DFT results

Compound & Space group & System & experimental value & Method & Result \\
\hline
tetragonal cesium superoxide & - & at a pressure of 1 GPa & CsO2 (C11, CaC2 type, I4/mmm) at ambient pressure: a = 6.25 Å (face-centred tetragonal cell); CsO2 (C11a, I4/mmm) at ambient pressure: density = 3.77 g/cm³ & DFT-PBE & length of lattice vector a 4.384 Å; lattice parameter c 7.249 Å; crystallographic density D$_{x}$ 3.930 g/cm^3; average distance from each atom to its closest neighbor 1.883 Å; shortest bond length from Cs to its first coordination sphere 2.949 Å; longest Cs–neighbour distance in the first coordination sphere 3.173 Å \\
MgZnO2 & P3m1 & -0.8% uniaxial strain along [11-20] & - & DFT-PBE & length of lattice vector a 3.301 Å; lattice parameter c 5.220 Å; crystallographic density D$_{x}$ 4.124 g/cm^3; average distance from each atom to its closest neighbor 1.993 Å; shortest bond length from O to its first coordination sphere 1.982 Å; longest O–neighbour distance in the first coordination sphere 2.008 Å \\
hexagonal ordered FeSn$_{0.5}$Si$_{0.5}$ & P$\bar{6}$m2, No. 187 & at a pressure of 9 GPa & - & DFT-PBEsol & length of lattice vector a 5.032 Å; lattice parameter c 7.632 Å; crystallographic density D$_{x}$ 7.694 g/cm^3; average distance from each atom to its closest neighbor 2.372 Å; shortest bond length from Fe to its first coordination sphere 2.306 Å; longest Fe–neighbour distance in the first coordination sphere 2.575 Å \\
monoclinic VW$_{2}$CN$_{2}$ & Cm, No. 8 & under biaxial strain of +3% in the (010) plane & - & DFT-PBEsol & length of lattice vector a 7.616 Å; lattice constant b 2.801 Å; lattice parameter c 5.791 Å; crystallographic density D$_{x}$ 12.62 g/cm^3; average distance from each atom to its closest neighbor 2.157 Å; shortest bond length from C to its first coordination sphere 2.177 Å \\